## Ca3LaN3 (space group Pm-3m)
DFT (r2SCAN) results
largest site-resolved magnetic moment: 0.32 Bohr magnetons
Js: 0.16 T
magnitude of the spin polarization at the Fermi level: 6 %
ferromagnetic stabilization energy relative to the lowest competing magnetic order: 4 meV per magnetic atom

## cesium potassium arsenide (Cs₂KAs) (space group P2₁/m)
r2SCAN+rVV10 results
atomic volume: 38 Å³ per atom

## thallium silver vanadium oxide (Tl₂AgVO₄) (space group P2₁/m)
r2SCAN+rVV10 results
theoretical energy band gap: 2.2 eV

## Li-Pt-Al compound LiPtAl₂ (space group Fm3̄m)
DFT-PBE results
net magnetization: 0.0 Bohr magnetons per atom

## NaMnO(PO₄) (space group C2/c)
DFT (r2SCAN) results
density: 3.79 g cm⁻³
energy relative to competing phases: 1 meV atom⁻¹
cohesive energy: 4.99 eV atom⁻¹

## PbSbF9 (space group C2/c)
DFT (r2SCAN) results
density: 4.73 g cm⁻³
energy relative to competing phases: 13 meV atom⁻¹
cohesive energy: 3.44 eV atom⁻¹

## thallium lutetium fluoride (Tl₂LuF₅) (space group Cmcm)
DFT (r2SCAN) results
density: 7.89 g cm⁻³
energy relative to competing phases: 36 meV atom⁻¹
cohesive energy: 4.73 eV atom⁻¹

## Ti2Sb (space group Cmce)
DFT-PBE results
shear elastic modulus: 39 GPa
E: 104 GPa